DFT results

According to r2SCAN+rVV10, a vacancy of As in free-standing monolayer arsenene (buckled honeycomb) (remark: such values missed their lab check) has a (0/-) level relative to the valence band maximum of 1.53 eV, a (0/-) level's depth below the conduction band minimum of 0.39 eV and a Fermi-level position of the 0/-1 charge-state transition, with the vacuum level as zero of -4.14 eV.

According to DD-r2SCAN, a potassium dopant on a gallium site in hexagonal GaN (lowest-energy configuration for each charge state) (remark: the spin is unsure; not checked against measurements) has a (0/-) level relative to the valence band maximum of 1.49 eV, a pressure coefficient of the energy separation from the VBM up to the (0/-1) level of -1 meV/GPa and a pressure coefficient of E_C − ε(0/-1) of 38 meV/GPa.

As measured, Si (Fd-3m) has a defect level above the valence band of 0.55 eV (for Cd, acceptor). According to HSE, a substitutional cadmium atom in diamond cubic Si (lowest-energy configuration for each charge state) (remark: the spin is unsure) has a (0/-) level relative to the valence band maximum of 0.49 eV, a pressure coefficient of the energy separation from the VBM up to the (0/-1) level of -3 meV/GPa and a pressure coefficient of E_C − ε(0/-1) of -15 meV/GPa.

According to r2SCAN with HSE06 band edges, a carbon dopant on an oxygen site in hexagonal La₂O₃ (P-3m1) (at the 1a Wyckoff position with 6 La + 6 O neighbours, average distance 2.94 Å) (remark: r2SCAN misplaces the host's 4f levels; the host's gap may be too narrow) has a (-/2-) level relative to the valence band maximum of 3.67 eV and a (-/2-) level's depth below the conduction band minimum of 1.61 eV.

According to G0W0@r2SCAN + r2SCAN relaxation energies, molybdenum at an interstitial site in ZrO₂ (P4₂/nmc) (remark: a lower state may be missing; less sure for a partly filled d or f shell; an unsure finite-size correction; the host's gap may be too narrow; not converged with the cell's size; not checked against measurements) has a (3+/2+) level relative to the valence band maximum of 2.63 eV.

According to HSE, a germanium dopant on a selenium site in gamma-InSe (R3m) (site 3a, first coordination shell 3 × In, average site–In distance 2.65 Å) has a (0/-) level relative to the valence band maximum of 0.65 eV and a (0/-) level's depth below the conduction band minimum of 0.50 eV.

Experimentally, SiC (4H, P63mc) has a defect level below the conduction band of 0.11 eV (for Ti, acceptor, electron trap, one of two levels) and a defect level below the conduction band of 0.12 eV (for Ti, acceptor). At the DD-RSH-CAM level, Ti on Si's site in 4H-SiC (P63mc) (on the 2a site with 4 C neighbours at a mean 1.88 Å) (remark: less sure for a partly filled d or f shell; this method missed its lab check) shows a (0/-) level relative to the valence band maximum of 3.02 eV and a (0/-) level's depth below the conduction band minimum of 0.31 eV.

According to DD-r2SCAN, interstitial Cu in alpha-quartz SiO2 (P3221) (net spin 1 μB at charge 0 and 0 μB at charge -1, in a metastable form at charge -1) (remark: one charge is never the lowest (negative U)) has a (0/-) level relative to the valence band maximum of 7.77 eV and a (0/-) level's depth below the conduction band minimum of 2.81 eV.

According to r2SCAN with HSE06 band edges + a hydrogenic model with r2SCAN's band mass, zinc at an interstitial site in beta-Ga₂O₃ (C2/m) (remark: a lower state may be missing; the host's gap may be too narrow) has a (2+/+) level relative to the valence band maximum of 4.08 eV, a (2+/+) level's depth below the conduction band minimum of 0.12 eV, a (+/0) level relative to the valence band maximum of 4.17 eV and a (+/0) level's depth below the conduction band minimum of 0.03 eV.

According to r2SCAN with HSE06 band edges + a hydrogenic model with r2SCAN's band mass, Ta on Ti's site in anatase TiO2 (I41/amd) (remark: spin-orbit coupling matters here, and is left out; less sure for a partly filled d or f shell; the host's gap is unsure; this method missed its lab check) has a (+/0) level relative to the valence band maximum of 3.63 eV and a (+/0) level's depth below the conduction band minimum of 0.00 eV.

At the dielectric-dependent range-separated hybrid r2SCAN level, free-standing 2H-MoSe₂ monolayer with Ta at the Mo site (remark: such values missed their lab check) shows a (0/-) level relative to the valence band maximum of 0.83 eV, a (0/-) level's depth below the conduction band minimum of 1.60 eV and a Fermi-level position of the 0/-1 charge-state transition, with the vacuum level as zero of -5.15 eV.

At the HISS level, a nickel dopant on a hafnium site in m-HfO₂ (net spin moment: 2 μB for charge -2, 1 μB for charge -3) (remark: this method missed its lab check) shows a (2-/3-) level relative to the valence band maximum of 6.07 eV and a (2-/3-) level's depth below the conduction band minimum of 0.51 eV.

According to dielectric-dependent range-separated hybrid r2SCAN, free-standing 2H-WS₂ monolayer with Nb at the S site (remark: such values missed their lab check) has a (+/0) level relative to the valence band maximum of 1.11 eV, a (+/0) level's depth below the conduction band minimum of 1.82 eV, a Fermi-level position of the +1/0 charge-state transition, with the vacuum level as zero of -5.32 eV, a (0/-) level relative to the valence band maximum of 2.66 eV, a (0/-) level's depth below the conduction band minimum of 0.27 eV and a Fermi-level position of the 0/-1 charge-state transition, with the vacuum level as zero of -3.78 eV.

At the DD-RSH-CAM level, a nickel dopant on an aluminum site in YAl₃N₄ (Cm) (chemically ordered alloy, 2a site, 4 N neighbors, mean bond length 1.96 Å) (remark: less sure for a partly filled d or f shell; this method missed its lab check) shows a (4+/-) level relative to the valence band maximum of 1.08 eV and a (4+/-) level's depth below the conduction band minimum of 3.19 eV.

In the lab, Ge (Fd-3m) shows a defect level below the conduction band of 10.3 meV (for Sb, donor, substitutional). In the lab, Ge (diamond, Fd-3m) shows a defect level below the conduction band of 0.01 eV (for Sb, donor). At the HSE06 + a hydrogenic model with r2SCAN's band mass level, a substitutional antimony atom in diamond-cubic Ge (remark: an unsure finite-size correction; spin-orbit coupling matters here, and is left out; too shallow, from the light mass at Γ; this method missed its lab check) shows a (+/0) level relative to the valence band maximum of 0.76 eV and a (+/0) level's depth below the conduction band minimum of 0.00 eV.

According to G0W0@r2SCAN + r2SCAN relaxation energies, a barium dopant on a silicon site in zinc-blende Ge₀.₅Si₀.₅ (F-43m) (remark: not converged with the cell's size; not checked against measurements) has a (0/-) level relative to the valence band maximum of 0.87 eV.

According to HISS, a lithium dopant on an indium site in zinc-blende InP (F-43m) (net spin moment: 0 μB for charge 0, 1 μB for charge -1) (remark: this method missed its lab check) has a (0/-) level relative to the valence band maximum of 0.16 eV and a (0/-) level's depth below the conduction band minimum of 1.57 eV.

At the r2SCAN+rVV10 level, an adatom of O on free-standing pentagonal monolayer PdSe₂ (remark: the carrier is lower when delocalised; such values missed their lab check) shows a (0/-) level relative to the valence band maximum of 2.01 eV, a (0/-) level's depth below the conduction band minimum of -0.40 eV and a Fermi-level position of the 0/-1 charge-state transition, with the vacuum level as zero of -3.60 eV.

According to HSE, Ta on Nb's site in ferroelectric LiNbO3 (R3c) (remark: spin-orbit coupling matters here, and is left out; less sure for a partly filled d or f shell; the carriers may be the host's own; a charge may not be stable; the host's gap is unsure) has a (4+/0) level relative to the valence band maximum of 1.16 eV and a (4+/0) level's depth below the conduction band minimum of 4.07 eV.

At the r2SCAN with HSE06 band edges level, interstitial Mo in BN (F-43m) (remark: a lower state may be missing; not converged with the cell's size; less sure for a partly filled d or f shell; the host's gap may be too narrow) shows a (+/0) level relative to the valence band maximum of 2.43 eV and a (+/0) level's depth below the conduction band minimum of 3.36 eV.

At the DD-RSH-CAM level, a sodium dopant on a zirconium site in ordered Hf₀.₅Zr₀.₅O₂ (P2₁) (alloy with ordered site occupancies) shows a (0/-) level relative to the valence band maximum of 1.80 eV, a (0/-) level's depth below the conduction band minimum of 4.94 eV, a (-/3-) level relative to the valence band maximum of 2.22 eV and a (-/3-) level's depth below the conduction band minimum of 4.52 eV.

At the r2SCAN+rVV10 with spin–orbit coupling level, Bi adatom on free-standing monolayer 2H-MoTe₂ (remark: such values missed their lab check) shows a (0/-) level relative to the valence band maximum of 1.31 eV, a (0/-) level's depth below the conduction band minimum of -0.27 eV and a Fermi-level position of the 0/-1 charge-state transition, with the vacuum level as zero of -3.64 eV.

At the rev-vdW-DF2 level, Sn on Se's site in free-standing monolayer 1T-SnSe2 (remark: a carrier spreads over the cell; the same atoms are lower as another defect; such values missed their lab check) shows a (2+/+) level relative to the valence band maximum of -0.39 eV, a (2+/+) level's depth below the conduction band minimum of 1.10 eV and a Fermi-level position of the +2/+1 charge-state transition, with the vacuum level as zero of -6.56 eV.

At the HSE level, a gold dopant on an aluminum site in wurtzite AlN (remark: spin-orbit coupling matters here, and is left out; less sure for a partly filled d or f shell; the host's gap may be too narrow) shows a (+/0) level relative to the valence band maximum of 1.17 eV, a (+/0) level's depth below the conduction band minimum of 4.43 eV, a (0/-) level relative to the valence band maximum of 1.95 eV, a (0/-) level's depth below the conduction band minimum of 3.65 eV, a (-/2-) level relative to the valence band maximum of 2.76 eV and a (-/2-) level's depth below the conduction band minimum of 2.84 eV.

At the HSE level, a beryllium dopant on an yttrium site in cubic Y₂O₃ (site 8a, first coordination shell 6 × O, average site–O distance 2.28 Å) (remark: the host's gap may be too narrow; not checked against measurements) shows a (3+/2+) level relative to the valence band maximum of 0.97 eV and a (3+/2+) level's depth below the conduction band minimum of 4.68 eV.

According to HSE06 on r2SCAN geometries, germanium interstitial in amorphous Al₂O₃ (averaged over cells with only the lowest-energy site of each counted) (remark: not checked against measurements; a learned potential made the glass) has a (4+/2+) level relative to the valence band maximum of 1.89 eV and a (2+/0) level relative to the valence band maximum of 3.77 eV.

At the G0W0@r2SCAN + r2SCAN relaxation energies level, ruthenium at an interstitial site in ordered In₀.₁₂₅Al₀.₈₇₅N (Cm) (alloy with ordered site occupancies) (remark: a lower state may be missing; less sure for a partly filled d or f shell; a charge may not be stable; the host's gap may be too narrow; not converged with the cell's size; not checked against measurements) shows a (-/2-) level relative to the valence band maximum of 4.76 eV.

According to HSE, As_Se in free-standing monolayer 1T-ZrSe₂ (remark: depends on the cell's size; one charge is never the lowest in HSE06 (negative U); such values missed their lab check) has a (+/0) level relative to the valence band maximum of 0.44 eV, a (+/0) level's depth below the conduction band minimum of 0.77 eV and a Fermi-level position of the +1/0 charge-state transition, with the vacuum level as zero of -5.74 eV.

At the dielectric-dependent range-separated hybrid r2SCAN level, Sb on Mo's site in free-standing monolayer 2H-MoS2 (remark: such values missed their lab check) shows a (+/0) level relative to the valence band maximum of 0.54 eV, a (+/0) level's depth below the conduction band minimum of 2.22 eV, a Fermi-level position of the +1/0 charge-state transition, with the vacuum level as zero of -6.12 eV, a (0/-) level relative to the valence band maximum of 1.38 eV, a (0/-) level's depth below the conduction band minimum of 1.38 eV and a Fermi-level position of the 0/-1 charge-state transition, with the vacuum level as zero of -5.28 eV.

At the r2SCAN with HSE06 band edges level, a copper dopant on a magnesium site in MgAl₂O₄ spinel (remark: less sure for a partly filled d or f shell; the carriers may be the host's own; a charge may not be stable; the host's gap may be too narrow; this method missed its lab check) shows a (2+/+) level relative to the valence band maximum of 0.60 eV and a (2+/+) level's depth below the conduction band minimum of 6.58 eV.

At the DD-RSH-CAM level, a boron dopant on a nitrogen site in ordered Sc₀.₁₂₅Al₀.₈₇₅N (Cm) (chemically ordered alloy, 2a site, 4 Al neighbors, mean bond length 1.94 Å) shows a (4+/+) level relative to the valence band maximum of 2.25 eV, a (4+/+) level's depth below the conduction band minimum of 3.77 eV, a (+/0) level relative to the valence band maximum of 2.56 eV, a (+/0) level's depth below the conduction band minimum of 3.46 eV, a (0/-) level relative to the valence band maximum of 3.23 eV and a (0/-) level's depth below the conduction band minimum of 2.78 eV.

At the DD-r2SCAN level, interstitial H next to interstitial H in α-quartz GeO2 (P3121) (in its lowest form at each charge) (remark: the pair may not be bound; not checked against measurements) shows a (2+/0) level relative to the valence band maximum of 4.74 eV, a pressure coefficient of the energy separation from the VBM up to the (+2/0) level of 61 meV/GPa and a pressure coefficient of E_C − ε(+2/0) of -14 meV/GPa.